Within r²SCAN+rVV10, an N atom (in a molecule with no bond to the surface; bonded to 2 H and N; accepting an H bond from O) of intact adsorbed N2H4 on SiO2(101) (α-cristobalite, OSiMe3: 2.4 nm⁻², OH: 2.4 nm⁻²) (adsorption density 0.61 nm⁻²) (remark: one of several forms of this termination) is found to have a shortest N–H bond of 1.01 Å, a distance from N to its farthest bonded H neighbor of 1.02 Å, a bonded N–N distance of 1.44 Å, an acceptor···H separation in the H bond accepted from O–H of 1.64 Å and a height relative to the topmost heavy atom of the surface before adsorption of -1.9 Å. Within r²SCAN+rVV10, a surface N atom (bonded to 2 H, and to O of the adsorbate; donating an H bond to N; 0.6 Å above the adsorbate-free surface's top heavy atom) beside reacted O3 (split into H2NO (with NH2 from the slab, with no bond to the surface) and O2 (on Si)) on β-Si3N4(10-10) with 4.5 NH2 and 4.5 NH per nm² (coverage 0.76 per nm²) (remark: other products may be lower) is found to have a shortest N–H bond of 1.02 Å, a distance from N to its farthest bonded H neighbor of 1.03 Å, a N–O bond length to the adsorbate of 1.28 Å and a H···N hydrogen-bond length (as donor) of 1.99 Å. A surface N atom (bonded to 2 H, and to C of the adsorbate; 2.0 Å above the adsorbate-free surface's top heavy atom) beside reacted CO2 (turned into CH2NO2 (with NH2 from the slab, on Hf)) on aminated monoclinic HfO2(001) with 3.8 × 10¹⁴ cm⁻² bridging NH2 and 3.8 × 10¹⁴ cm⁻² bridging OH (adsorption density 0.95 nm⁻²) was studied in r²SCAN+rVV10 (remark: the surface is metastable, as it has a lower form; other products may be lower), where its shortest N–H bond equals 1.00 Å, its distance from N to its farthest bonded H neighbor equals 1.01 Å and its N–C bond length to the adsorbate equals 1.34 Å.